When layered hexagonal GaN with Ge donors on 12.5% of the cation sublattice and compensating metal-site vacancies on 4.17% of it, flat layers imposed (σ = 0, single SQS configuration, Ga₄₀Ge₆N₄₈) is calculated with DFT (LDA) (remark: not checked against measurements), the energy relative to the wurtzite phase is 415.4 meV per formula unit.

When layered hexagonal (held flat) GaN with B on 25% of the cation sites (stress-free, one quasi-random Ga36B12N48 cell) is calculated with HSE06 on r2SCAN+rVV10 geometries (remark: not checked against measurements), the energy relative to the wurtzite phase is 330.9 meV per formula unit.

When Ca/O co-substituted B1-AlN (Ca on 8.33% of cation sites, O on 8.33% of anion sites) (σ = 0, single SQS configuration, Al₄₄Ca₄N₄₄O₄) is calculated with DFT-PBEsol (remark: the same calculation in r2SCAN+rVV10 missed its lab check), the energy relative to the wurtzite phase is 220.0 meV per formula unit.

When rock-salt AlN doped with 4.17 at.% B (cation basis) (σ = 0, single SQS configuration, Al₄₆B₂N₄₈) is calculated with DFT-r2SCAN (remark: the same calculation in r2SCAN+rVV10 missed its lab check), the energy relative to the wurtzite phase is 387.5 meV per formula unit.

When sphalerite-type Al₀.₆₇Sc₀.₃₃N with 4.17% Ca occupancy of the cation sites and 4.17% O occupancy of the anion sites (σ = 0, single SQS configuration, Al₃₀Sc₁₆Ca₂N₄₆O₂) is calculated with DFT-r2SCAN (remark: not checked against measurements), the energy relative to the wurtzite phase is 127.0 meV per formula unit.

We ran DFT-r2SCAN on layered hexagonal (held flat) Al0.67Sc0.33N with Y on 12.5% of the cation sites (stress-free, one quasi-random Al26Sc16Y6N48 cell) (remark: not checked against measurements) and found that its energy relative to the wurtzite phase is 101.7 meV per formula unit.

We ran DFT (LDA) on Zn/Mo co-doped zinc-blende AlN (6.25% Zn and 2.08% Mo, as fractions of cation sites) (σ = 0, single SQS configuration, Al₄₄Zn₃MoN₄₈) (remark: not checked against measurements) and found that its energy relative to the wurtzite phase is 26.1 meV per formula unit.

When lithium and indium co-doped ZnO, hexagonal BN-like polymorph with planarity enforced, 4.17% and 4.17% of cation sites respectively (σ = 0, single SQS configuration, Zn₄₄Li₂In₂O₄₈) is calculated with r2SCAN+rVV10 (remark: not checked against measurements), the energy relative to the wurtzite phase is 88.1 meV per formula unit.

When Zn/Ti co-doped rocksalt GaN with 25% Zn and 25% Ti on the cation sites (σ = 0, single SQS configuration, Ga₂₄Zn₁₂Ti₁₂N₄₈) is calculated with r2SCAN+rVV10 (remark: this method missed its lab check), the energy relative to the wurtzite phase is 445.7 meV per formula unit.

When Ca/Ta co-doped rocksalt AlN with 33.3% Ca and 16.7% Ta on the cation sites (σ = 0, single SQS configuration, Al₂₄Ca₁₆Ta₈N₄₈) is calculated with DFT (LDA) (remark: the same calculation in r2SCAN+rVV10 missed its lab check), the energy relative to the wurtzite phase is -7.5 meV per formula unit.

When zinc blende ZnO (relaxed lattice, no epitaxial constraint) is calculated with RPA@r2SCAN on r2SCAN+rVV10 geometries (remark: not checked against measurements), the energy relative to the wurtzite phase is 25.6 meV per formula unit.

We ran r2SCAN+rVV10 on layered hexagonal (held flat) Ga0.75Sc0.25N with La on 12.5% of the cation sites (stress-free, one quasi-random Ga30Sc12La6N48 cell) (remark: not checked against measurements) and found that its energy relative to the wurtzite phase is 231.6 meV per formula unit.

We ran r2SCAN+rVV10 on rock-salt AlN doped with 16.7 at.% Y (cation basis) (σ = 0, single SQS configuration, Al₄₀Y₈N₄₈) (remark: this method missed its lab check) and found that its energy relative to the wurtzite phase is 269.6 meV per formula unit.

When zinc blende AlN with B on 8.33% of the cation sites (stress-free, one quasi-random Al44B4N48 cell) is calculated with DFT-r2SCAN (remark: not checked against measurements), the energy relative to the wurtzite phase is 40.8 meV per formula unit.

When zinc blende Zn0.67Mg0.33O with Sn on 2.08% of the cation sites and compensating vacancies on 2.08% of the cation sites (stress-free, one quasi-random Zn30Mg16SnO48 cell) is calculated with DFT-r2SCAN (remark: not checked against measurements), the energy relative to the wurtzite phase is 40.2 meV per formula unit.

When cubic zinc-blende AlN with 16.7% of the cations substituted by La (σ = 0, single SQS configuration, Al₄₀La₈N₄₈) is calculated with DFT-PBEsol (remark: not checked against measurements), the energy relative to the wurtzite phase is 132.7 meV per formula unit.